Simulation summary

the reaction Ti(C6H6)2* → Ti(C6H6)* + C6H6* on Al-terminated γ-TiAl(110) by r2SCAN+rVV10//rev-vdW-DF2 (remark: this method puts whole depositions too far uphill; the energy of spin polarization is rev-vdW-DF2's; the slab's lower magnetic state isn't used) => energy of reaction with all species adsorbed separately -1.56 eV
bond scission step NHN* → NH* + N* on the Mo/N-terminated (001) facet of β-Mo2N by rev-vdW-DF2 (remark: not checked against measurements) => energy of reaction with all species adsorbed separately -1.35 eV
elementary step AlBrCl2* + * → AlBrCl* + Cl* on Al3Ti(110) with Al termination by RPBE//rev-vdW-DF2 (remark: this method puts whole depositions too far uphill) => energy of reaction with all species adsorbed separately 0.10 eV
methylated amorphous SiO2 with 2.8 Si-CH3/nm² and 1.4 OH/nm² (model of SiOCH), reaction [C2H3O2]* + Ru(chd)(CO)3 → [C2H3O2]Ru(chd)(CO)2* + CO (Ru(chd)(CO)3 = tricarbonyl(1,3-cyclohexadiene)ruthenium) at a full inhibitor layer of acetic acid (bound by AcOH + OH* → C2H3O2* + H2O; 0.7 per nm²), 1.45 nm² supercell by ωB97M-V//r2SCAN+rVV10 (remark: not checked against measurements; one patch of a glass that a learned potential made; the slab may have a lower form) => energy of the adsorbed products relative to the separated reactants 0.76 eV, reaction energy from the separated reactants to the separated products 0.88 eV